First-principles data

When the gas-phase dissociation Cu(hfac)⁻ → Cu + hfac⁻ (hfac: hexafluoroacetylacetonato) is calculated with ωB97M-V//ωB97X-D3(BJ) (remark: not checked against measurements), the energy of dissociation at 0 K is 1.27 eV.
When the gas-phase dissociation GaMe3(OH2)⁻ (in loosely held pieces) → GaMe2(OH2) + CH3⁻ is calculated with ωB97M-V//ωB97X-D3(BJ) (remark: not checked against measurements; the ion is at best metastable; a dipole-bound anion wouldn't show in this basis), the energy of dissociation at 0 K is 3.06 eV.